Task: estimate the PET-OMat-S (machine-learned potential) result for NbNi$_{2}$Pt$_{3}$Al$_{2}$ (P3m1).
Answer: cell volume per atom 14.7 Å3/atom

Q: What does r²SCAN give for SrN$_{6}$ (P2$_{1}$/m) (+0.5% uniaxial strain parallel to [100])?
A: The cell volume per atom is 14.3 Å3/atom.

Q: What does PET-OMat-S (machine-learned potential) give for NaSbTe$_{2}$ (Fdd2)?
A: The cell volume per atom is 33.7 Å3/atom.

Q: What does DFT-LDA give for MgZn5SeTe5 (P3m1)?
A: The cell volume per atom is 27.7 Å3/atom.

Task: estimate the HSE result for PbGa$_{2}$Se$_{2}$Te$_{2}$ (Cccm).
Answer: cell volume per atom 29.7 Å3/atom

Task: estimate the GGA-PBEsol result for Sr$_{2}$NiO$_{3}$I (P4/nmm).
Answer: cell volume per atom 17.5 Å3/atom

Q: What does HSE12s give for In3Ag2Co2Sb3 (P3m1) (at 8 GPa)?
A: The cell volume per atom is 19.5 Å3/atom.

Q: What does r²SCAN give for BaLa2Se3 (P-3m1)?
A: The cell volume per atom is 30.7 Å3/atom.

Task: estimate the GGA-PBEsol result for Hf$_{4}$MnFe$_{3}$ (P4/mmm) (pressurized to 4 GPa).
Answer: cell volume per atom 14.6 Å3/atom

Q: What does r²SCAN give for BaAuCdGe$_{2}$ (I$\bar{4}$m2)?
A: The cell volume per atom is 23.7 Å3/atom.

Q: What does GGA-PBEsol give for CrPt2 (Immm) (remark: not the ground state; doubtful)?
A: The cell volume per atom is 13.7 Å3/atom.

Q: What does SevenNet-0 (machine-learned potential) give for Hf$_{4}$Si$_{2}$CN (P$\bar{3}$m1)?
A: The cell volume per atom is 15.4 Å3/atom.